HSE06 gives MgPbCdZnTe₄ (P2/m, monoclinic) (remark: doubtful: the gap is so narrow that the bands may be inverted) a hole eff. mass (directional harmonic avg.) of 0.254 mₑ.
MACE-MPA-0 (machine-learned potential) gives α-ThSi2-type LaSi₂ a cell volume per atom of 21 Å³/atom.
TM predicts that Sc₂SiGeSe₆ (R3, rhombohedral) ((0001)-plane biaxial strain: -3%) has a calculated minimum vertical band gap of 1.294 eV.
r2SCAN-L predicts that YbAgRuSi2 (F222) has a cell volume per atom of 17 Å³/atom.
PBEsol gives CsGeSeS₂ (P1, triclinic) a formation energy from the elements of -0.7 eV per atom.
HSEsol predicts that InGa₆As₅Sb₂ (Imm2, orthorhombic) (under biaxial strain of +2% in the (001) plane, other dimensions fixed) has a calculated minimum vertical band gap of 0.354 eV, a strain energy Es of 9.185 meV atom⁻¹ and an average in-plane normal stress (+ tensile, − compressive) of 2.859 GPa.
LDA predicts that ordered Ga₀.₇₅Al₀.₂₅ (Pm-3m, cubic) has a formation energy from the elements of 0.1 eV per atom.
r2SCAN predicts that ordered AlAs₀.₂Sb₀.₈ (R3m, rhombohedral) ((0001)-plane biaxial strain: -2.4%) has a lowest zone-center optical phonon frequency (negative if imaginary) of 39.80 cm⁻¹, a κl,avg (300 K) of 35.44 W/(m·K), a κL (⊥ c, 300 K) of 38.69 W/(m·K) and a mean κ_lat of the monoisotopic crystal at T = 300 K of 36.21 W/(m·K).
PET-MAD-S 1.6 (machine-learned potential) gives Ti₄AsSbBi₂ (P2/m, monoclinic) a shear modulus (VRH average) of 39.71 GPa, an E_Hill of 103.2 GPa, a νH of 0.300, an aggregate compressional wave velocity VP of 4.206 km s⁻¹, a transverse sound velocity vt of the polycrystalline aggregate of 2.249 km s⁻¹ and a Debye temperature ΘD from the average sound velocity of 269.8 K.
r2SCAN+D4 gives Cd₂Mg₂S₃Se (Pmm2, orthorhombic) (pressure: 3 GPa) a lowest zone-center optical phonon frequency (negative if imaginary) of 42.12 cm⁻¹, an average high-frequency dielectric constant of 4.704 and a mean long-wavelength refractive index of 2.169.
TM predicts that RuPtGa2 (Fm-3m) has a cell volume per atom of 14 Å³/atom.
r2SCAN gives Ba₃SrPb₂S₈ (C2, monoclinic) (lattice fixed to that of Ba₃SrSn₂S₈) a static dielectric constant κ of 11.
LDA gives LiAg₂NbSe₂S₂ (P2, monoclinic) (remark: doubtful) a hole eff. mass (directional harmonic avg.) of 0.741 mₑ.
MS0 gives LaCaAuAg (F-43m, cubic) a cell volume per atom of 25 Å³/atom.
r2SCAN predicts that La₂Ag₂SiZn (P3m1, trigonal) (lattice fixed to that of La₂Ag₂SiSn) has an average Zn-site bond length (3 nearest neighbors) of 2.689 Å.
PBEsol+D3(BJ) predicts that Zn4As2IBr (I-4) has a calculated band gap of 1.1 eV.
PBEsol gives RbK5P2 (P3m1) (-1.5% biaxial strain in the (0001) plane) a lowest zone-center optical phonon frequency (negative if imaginary) of 53.48 cm⁻¹.
r2SCAN gives Nb2Co2GaBi (I-42d) (remark: doubtful: two programs disagree under PBEsol) a me* of 1.27 mₑ.
SOGGA predicts that TlGaAl₃As₅ (Imm2, orthorhombic) (remark: doubtful: it includes the strain energy of another functional's geometry) has a formation energy from the elements of -0.2 eV per atom.
PBEsol gives Zn₂GeS₄ (I-42m, tetragonal) a lowest zone-center optical phonon frequency (negative if imaginary) of 100.5 cm⁻¹.
HSE06 predicts that SrPbC₄N₄S₄ (C2, monoclinic) has a formation energy from the elements of -0.2 eV per atom.
PBEsol gives IrPtCu₂Al₄ (Cmm2, orthorhombic) a DOS near EF (about ±0.2 eV) of 0.272 states/eV per atom.
HSE06+BSE predicts that Ta2O5 (Cmmm) has an exciton binding energy (lowest direct state) of 0.451 eV and a RI at 589 nm (incl. excitons) of 2.328. Experimentally, Ta2O5 (phase not stated) has a refractive index of 2.24 (single crystal, at 514.5 nm).
r2SCAN+D3(BJ) gives YSeF (P4/nmm, tetragonal) a lowest zone-center optical phonon frequency (negative if imaginary) of 101.3 cm⁻¹, an average high-frequency dielectric constant of 6.169 and a mean long-wavelength refractive index of 2.484.
PBEsol predicts that PbWF6 (R-3) has a cell volume per atom of 18 Å³/atom.
CHGNet 0.3.0 (machine-learned potential) gives TaB (Cmcm, orthorhombic) (+0.75% uniaxial deformation along [001]) (remark: without LO-TO splitting) an ω_max(Γ) of 350 cm⁻¹.
HSE06 gives Lu₂N (P-3m1, trigonal) a formation energy from the elements of -1.1 eV per atom.
HSE06 predicts that MgZn₃Se₃Te (P3m1, trigonal) ((11-20)-plane biaxial strain: +1%) (remark: without LO-TO splitting) has an ω_max(Γ) of 298 cm⁻¹.
PBEsol gives Li₅AgCu₄ (Cmmm, orthorhombic) a cell volume per atom of 13 Å³/atom.
PBEsol predicts that BaPb₄SnS₆ (C2/m, monoclinic) has a formation energy from the elements of -0.8 eV per atom.
PET-OMAD-S (machine-learned potential) gives In₂NP (P3m1, trigonal) a cell volume per atom of 20 Å³/atom.
PET-OMAD-S (machine-learned potential) predicts that ZrNbTi₂Si₄ (Pm, monoclinic) has a cell volume per atom of 15 Å³/atom.